Q: What does one-shot HSE06 on r²SCAN+rVV10 orbitals and geometries give for a slab model of the tetragonal ZrO2 (110) surface (P42/nmc, free-standing, 2 cation layers) (Miller indices referred to a 3.6 × 3.6 × 5.2 Å cell, clean surface, symmetry-constrained) (remark: not checked against measurements)?
A: The parent-crystal ΔE vs. bulk monoclinic (P21/c) is 96.6 meV per cation.

Task: estimate the PBEsol on r²SCAN+rVV10 geometries result for a free-standing Hf0.5Zr0.5O2 slab (parent phase: polar orthorhombic Pca21, orientation: (111), cation layers: 8) (spontaneous polarization along c, Hf/Zr/Hf/Zr plane sequence, top and bottom surfaces each with 4 H2O added per 45 Å²) (remark: not checked against measurements).
Answer: parent-crystal ΔE vs. bulk monoclinic (P21/c) 55.2 meV per cation

Q: What does r²SCAN+rVV10 give for a free-standing (001) film of 6 cation layers cut from polar orthorhombic (Pca21) HfO2 (polar axis c, with 2 H2O taken up on each face per 26 Å² cell, faces named by its polarization as cut) (remark: not checked against measurements)?
A: The parent-crystal ΔE vs. bulk monoclinic (P21/c) is 44.8 meV per cation.